Calculated properties

Calculations on the (332) surface of In3GaO6 (space group Ia-3) with r2SCAN meta-GGA yield a surface energy γ of 1.13 J m⁻².

With r2SCAN meta-GGA, we obtain for the (100) surface of BaSrYNbO6 (space group F-43m) a surface energy γ of 1.07 J m⁻².

With r2SCAN+rVV10, we obtain for the (0001) surface of SrBi2O6 (space group P-31m) a surface energy γ of 0.87 J m⁻².

With r2SCAN meta-GGA, we obtain for a (001)-oriented surface of orthorhombic lithium aluminum titanium oxide (LiAlTiO$_4$) (space group No. 74) a surface energy γ of 1.29 J m⁻².

With r2SCAN meta-GGA, we obtain for a (0001)-oriented surface of trigonal calcium magnesium antimonide (CaMg$_2$Sb$_2$) (space group No. 164) a surface energy γ of 0.57 J m⁻².

Calculations on a (010)-oriented surface of orthorhombic intermetallic Zr$_3$Co (space group No. 63) with r2SCAN meta-GGA yield a surface energy γ of 1.49 J m⁻².

With r2SCAN+U, we obtain for a (001)-oriented surface of tetragonal rubidium nickel oxide (Rb$_2$NiO$_2$) (space group No. 139) a surface energy γ of 0.22 J m⁻².

With r2SCAN meta-GGA, we obtain for the (10-10) surface of HgAs2O6 (space group P-31m) a surface energy γ of 0.77 J m⁻².

Calculations on a (010)-oriented surface of orthorhombic gadolinium cobalt nickel boride (GdCo$_2$Ni$_2$B) (space group No. 35) with r2SCAN meta-GGA yield a surface energy γ of 2.08 J m⁻².

Calculations on the (11-20) surface of CoF3 (space group R-3c) with r2SCAN meta-GGA yield a surface energy γ of 0.48 J m⁻².

Calculations on a (110)-oriented surface of monoclinic rubidium bismuth oxide (RbBiO$_2$) (space group No. 15) with r2SCAN meta-GGA yield a surface energy γ of 0.26 J m⁻².

Calculations on a (100)-oriented surface of monoclinic zirconium iron silicide (ZrFe$_5$Si$_3$) (space group No. 11) with r2SCAN meta-GGA yield a surface energy γ of 2.20 J m⁻².

With r2SCAN meta-GGA, we obtain for a (210)-oriented surface of cubic yttrium rhodium germanide (Y$_3$Rh$_4$Ge$_{13}$) (space group No. 223) a surface energy γ of 1.03 J m⁻².

With r2SCAN+rVV10, we obtain for the (11-20) surface of AlSiCN (space group P3m1) a surface energy γ of 2.87 J m⁻².

With r2SCAN meta-GGA, we obtain for a (010)-oriented surface of monoclinic BeZnSi$_2$N$_4$ (space group No. 7) a surface energy γ of 2.33 J m⁻².

Calculations on a (111)-oriented surface of half-Heusler BiNiMg (space group No. 216) (no spin) with r2SCAN meta-GGA yield a surface energy γ of 0.90 J m⁻².

With r2SCAN+rVV10, we obtain for a (001)-oriented surface of orthorhombic potassium molybdenum sulfide (K$_2$MoS$_4$) (space group No. 62) a surface energy γ of 0.20 J m⁻².

With r2SCAN meta-GGA, we obtain for a (010)-oriented surface of monoclinic Ni$_5$O$_{12}$As$_2$ (space group No. 12) a surface energy γ of 1.39 J m⁻².

With r2SCAN+rVV10, we obtain for the (100) surface of Hg4TeS3 (space group Pmn21) a surface energy γ of 0.25 J m⁻².

With r2SCAN meta-GGA, we obtain for a (103)-oriented surface of CuAl2-type NiTa$_2$ (space group No. 140) (no spin) a surface energy γ of 3.03 J m⁻².

Calculations on the (105) surface of CaCo2Ge2 (space group I4/mmm) with r2SCAN meta-GGA yield a surface energy γ of 1.25 J m⁻².

Calculations on the (301) surface of Nb4FeP (space group I422) with r2SCAN meta-GGA yield a surface energy γ of 2.59 J m⁻².

With r2SCAN meta-GGA, we obtain for a (10$\bar{1}$1)-oriented surface of trigonal CrScTeO$_6$ (space group No. 150) (remark: may be polar) a surface energy γ of 1.30 J m⁻².

With r2SCAN+rVV10, we obtain for a (310)-oriented surface of orthorhombic F (space group No. 64) a surface energy γ of 0.11 J m⁻².

Calculations on a (101)-oriented surface of orthorhombic intermetallic Ba$_3$PdIn$_2$ (space group No. 62) with r2SCAN meta-GGA yield a surface energy γ of 0.38 J m⁻².

Calculations on a (001)-oriented surface of monoclinic yttrium manganese chromium oxide (Y$_2$MnCrO$_6$) (space group No. 14) with r2SCAN meta-GGA yield a surface energy γ of 1.44 J m⁻².

Calculations on a (100)-oriented surface of triclinic Li$_2$Rb$_2$SiO$_4$ (space group No. 2) with r2SCAN meta-GGA yield a surface energy γ of 0.48 J m⁻².

With r2SCAN meta-GGA, we obtain for a (50$\bar{1}$)-oriented surface of monoclinic intermetallic Fe$_8$Co$_2$Ga (space group No. 12) a surface energy γ of 2.47 J m⁻².

With r2SCAN+rVV10, we obtain for a (112)-oriented surface of orthorhombic AsCl$_3$ (space group No. 19) a surface energy γ of 0.14 J m⁻².

Calculations on a (100)-oriented surface of monoclinic copper zirconium selenide (Cu$_4$ZrSe$_4$) (space group No. 10) with r2SCAN meta-GGA yield a surface energy γ of 0.12 J m⁻².

With r2SCAN+rVV10, we obtain for a (20$\bar{2}$1)-oriented surface of nickeline (NiAs) (space group No. 194) (no spin) a surface energy γ of 1.17 J m⁻².

Calculations on the (312) surface of Sr5Cu2O8 (space group I4/mmm) with r2SCAN meta-GGA yield a surface energy γ of 1.03 J m⁻².